Calculated properties

compound; space group; theory; result
monoclinic Bi1 F7 Fr3; Cm; r²SCAN shifted to the HSE06 gap; "calculated energy difference ΔE (absorption onset minus band gap) 0.13 eV; lowest photon energy with direct absorption coefficient α_dir ≥ 10 μm⁻¹ 1.47 eV; theoretical maximum power conversion efficiency of a 0.5 μm thick solar cell from direct absorption 4.1 %"
Ba3NS; C2/c; r²SCAN+rVV10 shifted to the HSE06 gap; "calculated energy difference ΔE (absorption onset minus band gap) 0.19 eV; lowest photon energy with direct absorption coefficient α_dir ≥ 10 μm⁻¹ 1.28 eV; α_direct at λ = 589 nm 19 per μm; theoretical maximum power conversion efficiency of a 0.5 μm thick solar cell from direct absorption 1.8 %"
triclinic Au1 Br4 Mn1; P-1; r²SCAN+U+rVV10 shifted to the HSE06 gap; "calculated energy difference ΔE (absorption onset minus band gap) 0.07 eV; lowest photon energy with direct absorption coefficient α_dir ≥ 10 μm⁻¹ 1.24 eV; α_direct at λ = 589 nm 24 per μm; theoretical maximum power conversion efficiency of a 0.5 μm thick solar cell from direct absorption 30.1 %"
triclinic Br4 Cs1 Cu1 Li1; P-1; r²SCAN+rVV10 shifted to the HSE06 gap; "calculated energy difference ΔE (absorption onset minus band gap) 0.03 eV; lowest photon energy with direct absorption coefficient α_dir ≥ 10 μm⁻¹ 2.20 eV; α_direct at λ = 589 nm 1.0 per μm; theoretical maximum power conversion efficiency of a 0.5 μm thick solar cell from direct absorption 20.1 %"
monoclinic Rb1 S3 Ta1; P21/m; r²SCAN+rVV10 shifted to the HSE06 gap; "calculated energy difference ΔE (absorption onset minus band gap) 0.16 eV; lowest photon energy with direct absorption coefficient α_dir ≥ 10 μm⁻¹ 2.27 eV; α_direct at λ = 589 nm 8.5 per μm; theoretical maximum power conversion efficiency of a 0.5 μm thick solar cell from direct absorption 25.7 %"
triclinic Ag3 C2 O6; P-1; r²SCAN+rVV10 shifted to the HSE06 gap; "calculated energy difference ΔE (absorption onset minus band gap) 0.09 eV; lowest photon energy with direct absorption coefficient α_dir ≥ 10 μm⁻¹ 1.12 eV; α_direct at λ = 589 nm 26 per μm; theoretical maximum power conversion efficiency of a 0.5 μm thick solar cell from direct absorption 29.6 %"
CsRbAu2; Amm2; r²SCAN shifted to the HSE06 gap; "calculated energy difference ΔE (absorption onset minus band gap) 0.10 eV; lowest photon energy with direct absorption coefficient α_dir ≥ 10 μm⁻¹ 1.43 eV"
LaCeH2S2; P-6m2; r²SCAN shifted to the HSE06 gap; "calculated energy difference ΔE (absorption onset minus band gap) 0.24 eV; lowest photon energy with direct absorption coefficient α_dir ≥ 10 μm⁻¹ 5.02 eV; α_direct at λ = 589 nm 0.00 per μm; theoretical maximum power conversion efficiency of a 0.5 μm thick solar cell from direct absorption 9.7 %"